DFT results

r²SCAN+rVV10 run on α-cristobalite SiO2(101) with 4.9 single silanols per nm², band of the O-H stretch of weakly hydrogen-bonded OH bonded to Si (the lower in wavenumber of 2 such; 2 modes per cell) at the reacting site before the step O-H* + Mo(NMe2)4 → O-Mo(NMe2)3* + HNMe2, 1.6 nm² cell finished: ⟨d⟩ of the stretching bonds = 0.968 Å, bond-projected interatomic force constant in Cartesian coordinates = 47.1 eV/Å², hydrogen-bonded H···O separation = 2.30 Å
PBEsol ΔSCF on r²SCAN+rVV10 geometries run on bare (010) surface of NiSi (space group Pnma, b < a and b < c), C atom (bonded to H, 2 C and Mg; one of 5 alike) of adsorbed MgCp2 (with a ligand detached from its metal), surface coverage 0.89 nm⁻² (remark: not checked against measurements; the thin slab distorts; the surface is metastable, as it has a lower form; partly dissociated, with a bond stretched by over 18%; at best metastable, as a reacted form is lower; a charge-transfer final state, so the main line may lie higher) finished: core-level C 1s binding-energy shift (relative to C bonded to H, 2 C and Mg in gaseous MgCp2, after adding the adsorbate-free surface's work function) = -0.93 eV